Ir2FeGa (P4/mcc) / r2SCAN / largest atomic moment: 3.39 μB / magnetisation: 0.00 T / size of the spin polarisation at Fermi level: 0.00 % / lead of parallel spins over the best other order: -65 meV per magnetic atom
CuMgAlTe3 (Cc) / r2SCAN+rVV10 / magnetic moment: 0.0 μB per atom